First-principles data

InGa2BAs4 (No. 160), Zn-on-In substitution (Zn_In), 1/4 substitution by DFT (PBEsol) → substitution energy -0.4 eV